Computed values

crystal & space group & functional & result \\
\hline
BiCdSb & C2/m & r2SCAN+rVV10 & ΔEf 0.07 eV/atom \\
AuLa4Pt3 & Pmm2 & r2SCAN meta-GGA & nearest-neighbour La–Pt distance 2.97 Å; nearest-neighbour Pt–Au distance 3.05 Å \\
NpI2Br2 & P2/m & r2SCAN+rVV10 shifted to the HSE06 gap & 589 nm refractive index along an indicatrix axis inclined at 44° to a 2.18; refractive index n along [010] at λ = 589 nm 2.24; principal refractive index at 589 nm (axis inclined 42° to c) 3.64 \\
KMnO8S2 & P-1 & r2SCAN+U shifted to the HSE06 gap & refractive index in the long-wavelength limit 1.69; high-frequency dielectric constant 2.87; n at 589 nm 1.74; optical birefringence (λ → ∞) 0.156; birefringence value (Δn) at λ = 589 nm 0.200; Abbe no. 14 \\
CaMg14Ti & Pm & r2SCAN meta-GGA & average Bader volume per Ca atom 15.6 Å^3; average Bader volume per Mg atom 22.6 Å^3; average Bader volume per Ti atom 41.3 Å^3 \\
AsCl6Fr & C2/c & HSE06 hybrid DFT & calculated smallest direct band-gap energy Eg,dir 2.53 eV; calculated band gap including spin-orbit coupling 2.52 eV; calculated smallest same-k valence-to-conduction gap with SOC 2.52 eV \\
brannerite-type CdO6V2 & - & r2SCAN meta-GGA & bandgap (r2SCAN, SOC not included) 2.57 eV \\
CsNpO8S2 & P21/c & r2SCAN+U & nearest-neighbour S–O distance 1.47 Å; nearest-neighbour Np–O distance 2.47 Å; nearest-neighbour Cs–O distance 3.13 Å \\